DFT results

Crystal, Symmetry, System, Theory, Remark, Formation energy [eV]
SrNiH₆, No. 166, "neutral H vacancy, 32-atom supercell, elemental reference states", PET-OMat-S (machine-learned potential), -, 0.6
Ti₂TaC₂N, No. 164, "neutral C vacancy, 24-atom supercell, elemental reference states", SevenNet-0 (machine-learned potential), -, 1.0
Mg2Cd3Te5, Cm, "neutral Mg vacancy (site 2 of 2), 30-atom cell, from the pure elements", vdW-DF3-opt2, doubtful: it includes the strain energy of another functional's geometry, 3.6
Sc₈N₅, No. 166, "neutral Sc interstitial, 52-atom simulation cell, Sc-rich chemical potentials", PET-OMat-S (machine-learned potential), -, 4.9
Pd₂CuSn, No. 47, "neutral antisite Sn on the Cu sublattice (next to 2 Cu, 6 Pd and 4 Sn), 32-atom supercell, elemental reference states", r2SCAN meta-GGA, -, 0.8
Ba₄Mg₂RhCu, No. 187, "neutral antisite Mg on the Cu sublattice, 32-atom supercell, elemental reference states", MACE-MPA-0 (machine-learned potential), -, 0.4
Ca₄MgSe₅, No. 166, "neutral antisite Mg on the Ca sublattice (site 2 of 2), 30-atom supercell, elemental reference states", r²SCAN+D3(BJ), -, 1.9
GeSi₈C, No. 8, "neutral antisite Si on the Ge sublattice, 60-atom supercell, elemental reference states", DFT-LDA, doubtful: it includes the strain energy of another functional's geometry, 0.0
AgMnBr₃, No. 12, "neutral antisite Mn on the Ag sublattice, 30-atom supercell, elemental reference states", MS0, doubtful: it includes the strain energy of another functional's geometry, 0.4
Sn₃Te₄, No. 166, "neutral interstitial Ne atom, 28-atom simulation cell, Sn-rich chemical potentials", MACE-MPA-0 (machine-learned potential), doubtful: it includes the strain energy of another functional's geometry, 0.3
Sr4HfCoO8, Cmmm, "neutral Sr vacancy (site 1 of 2), 28-atom cell, from the pure elements", r2SCAN meta-GGA, -, 7.9
calcium metaniobate (CaNb₂O₆), No. 12, "neutral Ca vacancy, 36-atom supercell, elemental reference states", BLYP, doubtful: it includes the strain energy of another functional's geometry, 11.3
GeSi3, P3m1, "neutral Si vacancy (site 4 of 6), 32-atom cell, Ge-rich", AM05, doubtful: it includes the strain energy of another functional's geometry, 3.2
ordered Cd₀.₂₅Zn₀.₇₅Te, No. 25, "neutral Zn vacancy (site 1 of 2), 32-atom supercell, elemental reference states", SevenNet-0 (machine-learned potential), -, 1.5
RaAg₂SnS₄, No. 23, "neutral S vacancy, 32-atom supercell, elemental reference states", GGA-PBEsol, -, 1.4
TaWMo₅, No. 107, "neutral Mo vacancy (site 4 of 5), 35-atom supercell, elemental reference states", PET-OMat-S (machine-learned potential), -, 3.5
Ag₂HgSiSe₂Te₂, No. 5, "neutral Ag interstitial, 32-atom supercell, elemental reference states", r2SCAN meta-GGA, doubtful, 1.0
La₂Pd₄NiSb₃, No. 115, "neutral Pd vacancy (site 2 of 3), 30-atom supercell, elemental reference states", r2SCAN meta-GGA, -, 1.1
Cd₅ZnSe₅Te, No. 25, "neutral Se vacancy (site 4 of 5), 24-atom supercell, elemental reference states", HSE06 hybrid DFT, -, 3.0
La₂AuAl₆Ge₄, No. 166, "neutral Au vacancy, 52-atom supercell, elemental reference states", PET-OMAD-S (machine-learned potential), -, 3.0
ScPt₅Si, No. 123, "neutral Pt interstitial, 28-atom supercell, elemental reference states", optB86b-vdW, doubtful: it includes the strain energy of another functional's geometry, 3.0
MnPd₅Bi, No. 123, "neutral Pd vacancy (12-fold site), 28-atom supercell, elemental reference states", GGA-PBEsol, -, 1.8
calcium indium oxide (CaIn₂O₄), No. 63, "neutral Ca vacancy, 28-atom supercell, elemental reference states", r2SCAN meta-GGA, -, 9.8
Y5HfN6, C2/m, "neutral Y vacancy (site 1 of 3), 36-atom cell, from the pure elements", r²SCAN+D3(BJ)-ATM, -, 4.9
ordered InP₀.₇₅As₀.₂₅, No. 6, "neutral In vacancy (site 8 of 8), 32-atom supercell, elemental reference states", GGA-PBEsol, -, 3.5
ordered In₀.₇₅Ga₀.₂₅Te₀.₅Se₀.₅, No. 6, "neutral interstitial Cu atom, 32-atom supercell, elemental reference states", HSE06+D3(BJ), doubtful: it includes the strain energy of another functional's geometry, 1.4
TiFeNiAl, F-43m, "neutral Fe vacancy, 32-atom cell, from the pure elements", DFT-LDA, doubtful: it includes the strain energy of another functional's geometry, 1.1
YTiPt₆, No. 123, "neutral Pt vacancy (next to 8 Pt, 2 Ti and 2 Y), 32-atom supercell, elemental reference states", MS-B86bl, doubtful: it includes the strain energy of another functional's geometry, 2.3
Ga₄N₃P, No. 121, "neutral antisite P on the N sublattice (site 2 of 2), 32-atom supercell, elemental reference states", r2SCAN meta-GGA, -, 1.8
W2TiSi2C5, R3m, "neutral W-on-Si antisite (site 1 of 2), 40-atom cell, from the pure elements", PET-MAD-S 1.6 (machine-learned potential), -, 1.7
AlBN₂, No. 160, "neutral antisite B on the Al sublattice, 64-atom supercell, elemental reference states", r2SCAN meta-GGA, -, 0.3
bismuth(III) telluride (Bi₂Te₃), -, "neutral Bi vacancy (6-fold site) in a sheet, 30-atom simulation cell, Bi-rich chemical potentials", GGA-PBEsol, doubtful, 2.1